Calculated properties

Compound  Space group  System  Method  Remark  Result
Ga4AgCuLi2S8  #38  -  PBEsol  doubtful  hole effective mass mh* harmonically averaged over directions 0.736 m_e
SnGeSe2  P21/m  sheet, 2 layers  SCAN  -  hole effective mass mh* harmonically averaged over directions 0.250 m_e
Sr3LiAsO6  #167  -  r2SCAN  -  hole effective mass mh* harmonically averaged over directions 2.031 m_e
Cd4S3Te  Pmm2  -  LDA  doubtful  hole effective mass mh* harmonically averaged over directions 0.152 m_e
Zn3Hg2Cd4Mg3S12  #157  -  PBEsol  -  hole effective mass mh* harmonically averaged over directions 0.391 m_e; ΔE_mix vs. P3m1 MgCd2ZnS4 and P3m1 MgHg2ZnS4 0.091 meV/atom
3R-tungsten(IV) sulfide  #160  sheet, 1 layer thick  rev-vdW-DF2  -  hole effective mass mh* harmonically averaged over directions 0.425 m_e
SnSi5N8  #6  -  PBEsol  -  hole effective mass mh* harmonically averaged over directions 1.257 m_e
BiSbSTe2  -  sheet  PBE+D3(BJ)  doubtful  hole effective mass mh* harmonically averaged over directions 0.480 m_e
W4Ag2YLaO16  #5  -  PBEsol  doubtful  hole effective mass mh* harmonically averaged over directions 3.111 m_e
CdZnGeSiO6  #146  -  r2SCAN  doubtful  hole effective mass mh* harmonically averaged over directions 2.295 m_e
MoWS2Se2  #6  -  LDA  -  hole effective mass mh* harmonically averaged over directions 0.755 m_e
NbTaSc2O8  #8  -  LDA  doubtful  hole effective mass mh* harmonically averaged over directions 1.495 m_e
Rb2PtI6  Fm-3m  -  PBE  doubtful  hole effective mass mh* harmonically averaged over directions 0.920 m_e
Sr2RbCsCl6  #38  -  mBJ  doubtful  hole effective mass mh* harmonically averaged over directions 3.073 m_e
α-molybdenum(IV) telluride  -  sheet, 2 layers thick  vdW-DF-cx  doubtful  hole effective mass mh* harmonically averaged over directions 4.393 m_e
AlGaInN3  #4  -  PBE+D3  -  hole effective mass mh* harmonically averaged over directions 0.466 m_e
Zr3Hf3N8  #166  -  PBEsol  -  hole effective mass mh* harmonically averaged over directions 0.603 m_e; ΔE_mix vs. Fd-3m Hf3N4 and Fd-3m Zr3N4 -10.28 meV/atom
ZnMg4O5  #71  -  PBE  doubtful  hole effective mass mh* harmonically averaged over directions 2.268 m_e
PbC2O4  P-1  -  LDA  -  hole effective mass mh* harmonically averaged over directions 1.473 m_e
K5NaSb2O8  P2  -  PBEsol  doubtful  hole effective mass mh* harmonically averaged over directions 4.591 m_e
HfZrTiNi3Sn3  Cm  -  PBE  -  hole effective mass mh* harmonically averaged over directions 0.704 m_e; ΔE_mix vs. Imm2 HfZr2Ni3Sn3 and Imm2 HfTi2Ni3Sn3 5.491 meV/atom
zinc gallium sulfide (ZnGa2S4)  #166  sheet, 1 layer thick  r2SCAN+D3(BJ)  -  hole effective mass mh* harmonically averaged over directions 0.598 m_e
lead(II) metavanadate (PbV2O6)  #12  sheet, 2 layers thick  rev-vdW-DF2  -  hole effective mass mh* harmonically averaged over directions 5.532 m_e
Ge2SSe  #26  -  PBE+rVV10L  -  hole effective mass mh* harmonically averaged over directions 0.560 m_e
ZnCd3Te2Se2  #38  -  GLLB-SC  -  hole effective mass mh* harmonically averaged over directions 0.205 m_e
SnGeSi2O8  #1  -  PBEsol  doubtful  hole effective mass mh* harmonically averaged over directions 1.958 m_e
In2SeS  #160  -  PBE+D3  -  hole effective mass mh* harmonically averaged over directions 0.211 m_e
Pb5S3SeTe  #160  -  PBEsol  doubtful: the gap is so narrow that the bands may be inverted  hole effective mass mh* harmonically averaged over directions 0.107 m_e
HfZrN2S  Cm  -  r2SCAN  -  hole effective mass mh* harmonically averaged over directions 0.492 m_e
GaAlInSbAs2  #5  -  r2SCAN  -  hole effective mass mh* harmonically averaged over directions 0.114 m_e; ΔE_mix vs. Imm2 InAl2SbAs2 and Imm2 InGa2SbAs2 2.035 meV/atom
Zr4N4Cl3Br  -  sheet  PBEsol  -  hole effective mass mh* harmonically averaged over directions 0.434 m_e
Sn2SSe3  P21/m  -  LAK  -  hole effective mass mh* harmonically averaged over directions 0.472 m_e